Q: What does HSE06 on r2SCAN+rVV10 geometries give for Al₀.₆₇Sc₀.₃₃N:Ca,O (rock salt, Ca cation fraction 2.08%, O anion fraction 2.08%) (zero pressure, one Al₃₁Sc₁₆CaN₄₇O SQS) (remark: the same calculation in r2SCAN+rVV10 missed its lab check)?
A: The ΔE vs. wurtzite (B4) is 123.1 meV per formula unit.